Task: estimate the r2SCAN+U and HSE06 result for trigonal MgZnNiTi$_3$O$_9$ (P3).
Answer: maximum thickness-shear electromechanical coupling coefficient k² 0.1 %, maximum effective transverse piezoelectric stress constant of a clamped thin film 0.20 C m⁻² and maximum piezoelectric energy-harvesting figure of merit (FOM) 0.2 GPa

Task: estimate the DFT (r2SCAN) result for Na$_4$Al$_3$Ge$_3$O$_{12}$Br sodalite.
Answer: maximum thickness-shear electromechanical coupling coefficient k² 3.5 %, maximum effective transverse piezoelectric stress constant of a clamped thin film 0.23 C m⁻² and maximum piezoelectric energy-harvesting figure of merit (FOM) 1.2 GPa

Q: What does DFT (r2SCAN) give for tetragonal Zn$_2$SnGeP$_4$ (I$\bar{4}$)?
A: The maximum thickness-shear electromechanical coupling coefficient k² is 0.0 %, the maximum effective transverse piezoelectric stress constant of a clamped thin film is 0.06 C m⁻² and the maximum piezoelectric energy-harvesting figure of merit (FOM) is 0 GPa.

Q: What does DFT (r2SCAN) give for orthorhombic P$_2$O$_5$ (Fdd2)?
A: The maximum thickness-shear electromechanical coupling coefficient k² is 18.2 % and the maximum effective transverse piezoelectric stress constant of a clamped thin film is 0.36 C m⁻².

Q: What does DFT (r2SCAN) give for InAl3As4 (P-43m)?
A: The maximum thickness-shear electromechanical coupling coefficient k² is 0.1 %, the maximum effective transverse piezoelectric stress constant of a clamped thin film is 0.06 C m⁻² and the maximum piezoelectric energy-harvesting figure of merit (FOM) is 0 GPa.

Task: estimate the DFT (r2SCAN) result for half-Heusler TaCoSn.
Answer: maximum thickness-shear electromechanical coupling coefficient k² 6.3 %, maximum effective transverse piezoelectric stress constant of a clamped thin film 1.52 C m⁻² and maximum piezoelectric energy-harvesting figure of merit (FOM) 8.6 GPa

Q: What does DFT (r2SCAN) give for orthorhombic CaGeS$_2$ (Pmc2$_1$)?
A: The maximum thickness-shear electromechanical coupling coefficient k² is 8.1 % and the maximum effective transverse piezoelectric stress constant of a clamped thin film is 0.98 C m⁻².

Q: What does DFT (r2SCAN) give for orthorhombic Al$_2$SnO$_4$ (Ama2)?
A: The maximum thickness-shear electromechanical coupling coefficient k² is 35.0 %, the maximum effective transverse piezoelectric stress constant of a clamped thin film is 1.15 C m⁻² and the maximum piezoelectric energy-harvesting figure of merit (FOM) is 15.1 GPa.